First-principles data

Task: estimate the HISS result for Tc on Si's site in β-Si3N4 (P63/m) (net spin 1 μB at charge -2 and 0 μB at charge -3, in a metastable form at charge -2) (remark: one charge is never the lowest (negative U); such values missed their lab check).
Answer: relaxation energy (charge -2, from the geometry of charge -3) 0.78 eV, Huang Rhys factor (charge -2, from the geometry of charge -3) 15, effective phonon energy (charge -2, along the -2/-3 configuration coordinate) 43 meV, relaxation energy (charge -3, from the geometry of charge -2) 0.76 eV, Huang Rhys factor (charge -3, from the geometry of charge -2) 14 and effective phonon energy (charge -3, along the -2/-3 configuration coordinate) 44 meV

Task: estimate the PBEsol on HSE06 geometries result for niobium substituting for gallium (NbGa) in GaN (charge 0, spin 1, about C3v symmetry, nucleus: N with 3 Ga at 1.93 to 1.94 Å and 1 Nb at 2.07 Å, 2.07 Å from the atom with the most spin, mean of 3 alike).
Answer: isotropic ¹⁴N hyperfine coupling a -1.47 MHz, axial ¹⁴N hyperfine coupling b (A∥ = a + 2b) 0.60 MHz, quadrupole coupling eQVzz/h of ¹⁴N -1.39 MHz and net spin on the atom (in its Voronoi cell) 0.062 electrons

Q: What does DFT-r2SCAN give for Pd-doped Σ9 (114)[1-10] symmetric tilt grain boundary of fcc Cu (solute on a boundary-plane Cu site, areal density one per 1.08 nm²) (remark: this method missed its lab check)?
A: The segregation energy from a substitutional site in bulk Cu (negative if bound) is 0.05 eV.

Q: What does r2SCAN with HSE06 band edges give for interstitial Ni in rhombohedral YOF (R-3m) (with the pure elements as reservoirs) (remark: a lower state may be missing; not checked against measurements)?
A: The formation energy with Fermi level in mid gap is 3.44 eV and the most stable charge with Fermi level in mid gap is 1 e.

Q: What does HSE06 ΔSCF give for an O atom (bonded to 2 Si at 1.62 to 1.69 Å with an angle of 141°; 3.4 Å from the defect's centre; 1.0 Å into the amorphous SiO2 from the Si0.5Ge0.5/SiO2 interface at the channel's upper face) at a Si dangling bond (backed by two Si and one Ge) (charge -1; 0.2 Å into the Si0.5Ge0.5 from the Si0.5Ge0.5/SiO2 interface at the channel's upper face) in a stack of HfO2/SiO2/Si0.5Ge0.5(001) (channel strained to Si) (remark: atoms' shifts narrowly missed their lab check; one small model of the interface; the alloy is an ordered stand-in)?
A: The core-level O 1s binding-energy shift (relative to the mean line inside the amorphous SiO2 on the channel's upper face without the defect) is -1.24 eV.

Q: What does HISS give for interstitial-type O defect near the boundary of non-crystalline ZrO2 on non-crystalline Al2O3 (2.6 Å from interface 2 in a-Al2O3, coordinated by 2 Al and 1 O in the +2 charge state and by 3 Al in the -2 charge state) (remark: one site in one model; shallow levels aren't counted; the defect moves or rebonds away from this site; its depth differs with its charge)?
A: The stable charge with the Fermi level at the VBM of amorphous ZrO2 is 2 e and the stable charge with the Fermi level at the CBM of amorphous ZrO2 is -2 e.

Q: What does r2SCAN ΔSCF on HSE06 geometries give for an O atom (bonded to 1 Si at 1.63 Å and 2 Zr at 2.17 to 2.33 Å; 4.8 Å from the defect's centre; 0.1 Å into the amorphous ZrO2 from the interface) at an O vacancy (charge +2; 2.8 Å into the amorphous ZrO2 from the interface) in a stack of a-ZrO2 on a-SiO2 (remark: atoms' shifts narrowly missed their lab check; one small model of the interface; includes a wider rearrangement of the stack; atoms move off their sites)?
A: The core-level O 1s binding-energy shift (relative to the same atom without the defect) is 1.06 eV.

Q: What does DFT-r2SCAN give for an O vacancy (charge 0) in amorphous In-Ga-Zn-O (In:Ga:Zn = 1:1:2) (remark: not checked against measurements; a learned potential made the glass; with the core hole its sign may differ; some sites may ionize in a larger cell; some sites aren't minima in HSE06; some sites include a lasting rearrangement of the glass)?
A: The initial-state O 1s binding-energy shift (averaged over the O within 4 Å of the defect, relative to the same atoms without it, mean over 32 sites) is 0.01 eV, the initial-state O 1s binding-energy shift (averaged over the O within 4 Å of the defect, relative to the same atoms without it, lowest of 32 sites) is -0.14 eV, the initial-state O 1s binding-energy shift (averaged over the O within 4 Å of the defect, relative to the same atoms without it, highest of 32 sites) is 0.19 eV and the scatter (1σ) of the initial-state O 1s binding-energy shift (among 32 sites, each averaged over the O within 4 Å of the defect, relative to the same atoms without it) is 0.07 eV.